DFT results

When Pd on Si's site in β-Si3N4 (P63/m) (in its lowest form at each charge) is calculated with DFT-HSE06 (remark: the spin is unsure; the supercell may bias an open shell's anisotropy; not checked against measurements), the gradient of formation energy against tensile biaxial strain, (001) plane, charge -1, p-type limit (E_F at VBM) is -265 meV/%, the rate of change of the formation energy with uniaxial-stress tensile strain along [100], q = -1, Fermi energy at the valence band edge, lowest value over orientations is -121 meV/% and the max ∂E_form/∂ε for [100] uniaxial stress, tension positive, maximum taken over orientations, charge state q = -1, ε_F = VBM is -35 meV/%.
We ran transition-state theory on HSE06-D3(BJ)//r²SCAN+rVV10 on bis(tert-butylimido)bis(dimethylamido)molybdenum adsorbed on a full inhibitor layer of ethanol (bound by EtOH + OH* → C2H5O* + H2O; 5.4 per nm²), less one molecule per cell, on amorphous Al2O3 with 7.2 OH per nm² (1.11 nm² cell, gas at 10 Pa) (remark: not checked against measurements; crowded by its periodic images; one patch of a glass that a learned potential made; the slab has a lower form; with estimated vibrations) and found that its log10 of the equilibrium fractional coverage of the molecular (non-dissociated) precursor state at 250 °C, ignoring its reactions is -6.0.
We ran DFT-r2SCAN on an O atom (bonded to 3 In; 3.35 Å from the defect) at interstitial H (charge +1; as a hydroxyl; nearest metals In at 2.6 Å, In at 2.6 Å, In at 2.9 Å, Ga at 3.1 Å and In at 3.1 Å) in underdense amorphous InGaZnO₄ of density 5.24 g/cm³ (remark: not checked against measurements; a learned potential made the glass; without the cell's charged background, about 0.2 eV higher per unit of positive charge; with the core hole its sign may differ) and found that its O 1s XPS binding energy shift (initial-state approximation) referenced to the mean of all O sites in the defect-free film is 0.22 eV and its initial-state O 1s core-level shift (CLS) from the same atom's binding energy in the pristine structure is 0.09 eV.
When the O-loss channel forming VBr₃⁻ in DEA to gaseous VOBr₃ is calculated with CCSD(T)//ωB97X-D3(BJ) (remark: not checked against measurements; a large triples correction), the thermodynamic threshold energy at 0 K is 3.03 eV.
We ran DFT-PBEsol on a 3-atom molybdenum cluster adsorbed on the α-cristobalite SiO₂(101) surface bearing 2.4 trimethylsiloxy and 2.4 OH groups per nm² (most favorable adsorption geometry found, cluster unreacted with the surface) (remark: the same calculation in r2SCAN+rVV10 missed its lab check; an atom lies within the surface; may include a change of the surface itself; rests on an intact structure that is metastable against reacting with the surface; the program warned about an electronic state) and found that its average adatom–adatom binding energy per atom of the cluster, isolated-adatom reference (positive = attractive) is 2.67 eV and its detachment energy of one atom to an isolated adatom is 3.11 eV.
When Se(Si)–V(Si) in Si (net charge -1, electron spin 1/2, roughly Cs local symmetry) is calculated with r²SCAN on HSE06 geometries (remark: sensitive to the k-mesh), the integrated spin density summed over all Se sites is 0.01 electrons and the integrated spin density summed over all Si sites is 0.99 electrons.
When the reaction Rh(CH2CHCCH2)(Cp)* → Rh(Cp)* + CH2CHCCH2* on Rh(111) is calculated with RPBE//rev-vdW-DF2, the E_a from the adsorbed reactant is 0.08 eV.
We ran PBEsol on r²SCAN+rVV10 geometries on a free-standing (001) film of 6 cation layers cut from antipolar orthorhombic (Pbca) ZrO2 (indexed on a 10.1 × 5.3 × 5.1 Å cell, with 5 H2O taken up on each face per 53 Å² cell) (remark: not checked against measurements; some molecules are loosely bound and turn easily; sensitive to the arrangement of H) and found that its vacuum-level difference ΔE_vac between the two sides (absolute value) is 1.01 eV.